According to ωB97M-V//ωB97X-D3(BJ), the gas-phase ion-pair formation e⁻ + Hnacnac → CH3NC(CH3)CHC(CH3)NH⁺ (rearranged) + CH3⁻ + e⁻ (parent molecule: N,N'-dimethyl-2,4-pentanediimine (enamine)) (remark: not checked against measurements) has a 0 K thermochemical limit for the reaction of 7.74 eV.
According to PBE0-D3(BJ)//ωB97X-D3(BJ), the gas-phase ion-pair formation e⁻ + InMe(tBu) → InMe⁻ + tBu⁺ + e⁻ (remark: not checked against measurements) has a 0 K thermochemical limit for the reaction of 7.13 eV.
According to r2SCAN-D4//ωB97X-D3(BJ), the gas-phase dissociative electron attachment e⁻ + tBuOH → tBu + OH⁻ (parent molecule: tert-butanol) (remark: not checked against measurements) has a 0 K thermochemical limit for the reaction of 2.10 eV.
At the r2SCAN-D4//ωB97X-D3(BJ) level, the gas-phase dissociative ionization e⁻ + ZrF4(NCMe) → ZrF4⁺ + MeCN + 2 e⁻ (NCMe: acetonitrile) (remark: not checked against measurements) shows a 0 K thermochemical limit for the reaction of 14.21 eV.
According to B2GP-PLYP-D3(BJ)//ωB97X-D3(BJ), the gas-phase dissociative electron attachment e⁻ + SiMe3(OCH2CF3) → SiMe3 + OCH2CF3⁻ (remark: not checked against measurements) has a 0 K thermochemical limit for the reaction of 2.66 eV.
At the ωB97M-V//ωB97X-D3(BJ) level, the gas-phase dissociative ionization e⁻ + GeMe3(OSiH3) → GeMe3⁺ + SiH3O + 2 e⁻ (remark: not checked against measurements) shows a 0 K thermochemical limit for the reaction of 11.03 eV.
At the B2GP-PLYP-D3(BJ)//ωB97X-D3(BJ) level, the reaction ZnH2(g) + e⁻ → ZnH(g) + H⁻(g) (remark: not checked against measurements) shows a 0 K thermochemical limit for the reaction of 2.75 eV.
According to CCSD(T)//ωB97X-D3(BJ), the gas-phase ion-pair formation e⁻ + AlH(NHMe) → AlH⁻ + NHMe⁺ (rearranged) + e⁻ (remark: not checked against measurements) has a 0 K thermochemical limit for the reaction of 8.51 eV.
At the CCSD(T)//ωB97X-D3(BJ) level, the reaction CH2FCH2F(g) + e⁻ → CH2FCH2(g) + F⁻(g) (parent molecule: 1,2-difluoroethane) (remark: not checked against measurements) shows a 0 K thermochemical limit for the reaction of 1.41 eV.
According to CCSD(T)//ωB97X-D3(BJ), the F⁻ + CoO⁺ ion-pair channel of gas-phase CoOF under electron impact (remark: not checked against measurements; some of this molecule's thresholds have a large triples correction) has a 0 K thermochemical limit for the reaction of 10.41 eV.
According to r2SCAN-D4//ωB97X-D3(BJ), dissociative ionization of gaseous CHF2Cl into CHF2 + Cl⁺ + 2 e⁻ by electron impact has a 0 K thermochemical limit for the reaction of 16.58 eV.
According to PBE0-D3(BJ)//ωB97X-D3(BJ), the gas-phase ion-pair formation e⁻ + BH2Me → BHMe⁺ + H⁻ + e⁻ (remark: not checked against measurements) has a 0 K thermochemical limit for the reaction of 10.74 eV.
According to B2GP-PLYP-D3(BJ)//ωB97X-D3(BJ), the gas-phase dissociative ionization e⁻ + Ga(OAc) → Ga + OAc⁺ (rearranged) + 2 e⁻ (remark: not checked against measurements) has a 0 K thermochemical limit for the reaction of 12.34 eV.
At the ωB97M-V//ωB97X-D3(BJ) level, the gas-phase dissociative ionization e⁻ + BH3(PH3) → BH3 + PH3⁺ + 2 e⁻ (remark: not checked against measurements) shows a 0 K thermochemical limit for the reaction of 10.75 eV.
At the ωB97M-V//ωB97X-D3(BJ) level, the gas-phase dissociative ionization e⁻ + MgEt(NH2) → Mg(NH2) + C2H5⁺ + 2 e⁻ (remark: not checked against measurements) shows a 0 K thermochemical limit for the reaction of 10.51 eV.
At the CCSD(T)//ωB97X-D3(BJ) level, the process SF(g) + e⁻ → S(g) + F⁺(g) + 2e⁻ (remark: not checked against measurements) shows a 0 K thermochemical limit for the reaction of 20.87 eV.
According to CCSD(T)//ωB97X-D3(BJ), the gas-phase dissociative ionization e⁻ + nHexNH2 → CH3CH2CH2CH2CH2CH2NH⁺ (rearranged) + H + 2 e⁻ (parent molecule: hexylamine) has a 0 K thermochemical limit for the reaction of 9.38 eV.
According to PBE0-D3(BJ)//ωB97X-D3(BJ), the gas-phase dissociative ionization e⁻ + GaMe2Ph → GaMePh + CH3⁺ + 2 e⁻ (remark: not checked against measurements) has a 0 K thermochemical limit for the reaction of 13.17 eV.
At the B2GP-PLYP-D3(BJ)//ωB97X-D3(BJ) level, the gas-phase ion-pair formation e⁻ + SbFCl → SbCl⁺ + F⁻ + e⁻ (remark: not checked against measurements) shows a 0 K thermochemical limit for the reaction of 9.31 eV.
According to B2GP-PLYP-D3(BJ)//ωB97X-D3(BJ), the gas-phase dissociative electron attachment e⁻ + GaEtCl2 → GaEtCl⁻ + Cl (remark: not checked against measurements) has a 0 K thermochemical limit for the reaction of 2.53 eV.
At the ωB97M-V//ωB97X-D3(BJ) level, the gas-phase dissociative electron attachment e⁻ + SnF4(OMe2) → SnF3(OMe2) + F⁻ (remark: not checked against measurements) shows a 0 K thermochemical limit for the reaction of 1.40 eV.
At the B2GP-PLYP-D3(BJ)//ωB97X-D3(BJ) level, the gas-phase ion-pair formation e⁻ + HfBr(NMe2)2 → Hf(NMe2)2⁺ + Br⁻ + e⁻ (remark: not checked against measurements) shows a 0 K thermochemical limit for the reaction of 7.06 eV.
At the CCSD(T)//ωB97X-D3(BJ) level, the gas-phase dissociative electron attachment e⁻ + HfCpMe2 → HfMe2⁻ + Cp (remark: not checked against measurements) shows a 0 K thermochemical limit for the reaction of 3.99 eV.
At the CCSD(T)//ωB97X-D3(BJ) level, the gas-phase dissociative ionization e⁻ + GaH2(OEt) → GaH2 + OEt⁺ (rearranged) + 2 e⁻ (remark: not checked against measurements) shows a 0 K thermochemical limit for the reaction of 10.45 eV.